First-principles data

ordered ReTe1.5Se0.5 (space group No. 2)
functional: r2SCAN+rVV10
volume: 24.8 Å³ per atom

Sc3GeN (space group Cmcm)
functional: r²SCAN
volume: 16.7 Å³ per atom

GaNi9Y2 (space group No. 65)
functional: r²SCAN
volume: 13.5 Å³ per atom

FePdPt14 (space group Amm2)
functional: r²SCAN
volume: 15.2 Å³ per atom

ordered Ta0.5Nb0.5NiB (space group No. 38)
functional: r²SCAN
volume: 11.0 Å³ per atom

CoCu3Be4 (space group P4/mmm)
functional: r²SCAN
volume: 9.3 Å³ per atom

Zn3RhSr3 (space group No. 12)
functional: r²SCAN
volume: 27.1 Å³ per atom

UCu2Ra2S5 (space group No. 12)
functional: r²SCAN
volume: 24.5 Å³ per atom

TiMn2F8 (space group No. 12)
functional: r2SCAN+U
volume: 12.1 Å³ per atom

SrZn2Si2 (space group I4/mmm)
functional: r²SCAN
volume: 19.0 Å³ per atom

Rh6Ge2Si (space group No. 189)
functional: r²SCAN
volume: 14.0 Å³ per atom

UTl2KI6 (space group No. 146)
functional: r2SCAN+U
volume: 49.0 Å³ per atom